Simulation summary

monoclinic AuAgPt3 (Cm) by PET-OMAD-S (machine-learned potential) → aggregate shear-wave velocity VS 1.624 km/s, θD^el 218.7 K
tetragonal Pd4La2Sb3As (P-4m2), neutral La vacancy (VLa), supercell of 30 atoms by MS1 → electronic DOS in a window of about ±0.4 eV centered on the Fermi energy 0.442 states/eV per atom
triclinic H3CdSI3 (P1), two-dimensional structure, 4L by r2SCAN+D3(BJ) (remark: doubtful) → E_vac − E_CBM 3.07 eV
rhombohedral AlIn2ScO6 (R3), neutral Al antisite on the In site (AlIn) (site 2 of 2), supercell of 40 atoms by rev-vdW-DF2 → calculated largest energy gap near the Fermi level 2.859 eV, calculated E_gap (HOMO-LUMO) 2.859 eV
trigonal In4Ag5Au3 (P3m1), neutral In vacancy (VIn) (site 3 of 4), supercell of 48 atoms by HSE → electronic DOS in a window of about ±0.4 eV centered on the Fermi energy 0.256 states/eV per atom
tetragonal V3B2 (P4/mbm), Ir atom occupying a vanadium lattice site (Ir_V) (12-fold site), on 1 of 18 sublattice sites by HSE03 → electronic DOS in a window of about ±0.4 eV centered on the Fermi energy 0.330 states/eV per atom
Sc3Ru3Ge2Si (P-62m), (10-10) surface, 17.9 Å film by vdW-DF2 → work function φ 4.29 eV
RuCoRh (Pmm2) by optPBE-vdW → net magnetization 0.38 μB/atom
SnCdP2 chalcopyrite, Bi atom occupying a Cd lattice site (BiCd), on 1 of 8 sublattice sites by DFT-LDA (remark: doubtful: it includes the strain energy of another functional's geometry) → substitutional energy 2.10 eV
rhombohedral ordered InP0.25As0.75 (R-3m), (10-10)-oriented surface, 5.7 Å thin film by r²SCAN → electronic DOS in a window of about ±0.2 eV centered on the Fermi energy 0.288 states/eV per atom
Hf6Ti6AlIn3 (Fmm2) by r²SCAN → volume per atom 19.6 Å³ per atom
Cs2SiH6 (P-3m1), (11-20) surface, 11.5 Å film by r²SCAN → surface formation energy 0.34 J m⁻²
orthorhombic Ag2Na4PSb (Amm2), S atom occupying a Sb lattice site (SSb), on 1 of 4 sublattice sites by r²SCAN → length of lattice vector a 5.666 Å, b-axis lattice constant 8.847 Å, c 7.426 Å, avg. dopant–NN distance (2 neighbors) 2.517 Å, relative change in mean atomic volume -2.648 %
Pd2AgZn (P4/mmm), neutral Ag vacancy, 32-atom cell by HSE → electronic DOS in a window of about ±0.4 eV centered on the Fermi energy 0.191 states/eV per atom
Sb2STe2 (P2/m), sheet, 1 layer by HSE06+D3 → energy of cleavage 0.24 J m⁻²
orthorhombic Ag3SF2 (Immm), (010)-oriented surface, 4.9 Å thin film by r²SCAN → surface formation energy 0.42 J m⁻²